| Compound | Symmetry | Functional | Remark | Enthalpy of formation [eV atom⁻¹] |
|---|---|---|---|---|
| C1 Hf4 N1 S2 | P-31m | vdW-DF | doubtful: it includes the strain energy of another functional's geometry | -1.5 |
| Ag2 Pd1 Sn1 | Pm | SevenNet-0 (machine-learned potential) | - | -0.2 |
| Hf1 O4 Zr1 | P-4m2 | r²SCAN | doubtful: it includes the strain energy of another functional's geometry | -3.8 |
| As1 Au1 F4 | Cmmm | rev-vdW-DF2 | - | -1.3 |
| Cd1 Mg2 O6 Zn3 | Cm | PBEsol | - | -1.8 |
| Al7 Nb1 Rh3 W1 | P312 | PBE | - | -0.4 |
| CrCo10Cu4Sn5 | R-3m | PBE | - | 0.1 |
| Pt3TeSe5 | P31m | rev-vdW-DF2 | - | -0.4 |